orthorhombic Al6Re (space group Cmcm), random distribution of Al on the Re sublattice, 6.1 per 100 lattice sites, or 43% of the Re sites by DFT-PBEsol (remark: the perfect host distorts too) => shortest Re–Re distance 4.50 Å, shortest Re–Al distance 2.50 Å, shortest Al–Al distance 2.52 Å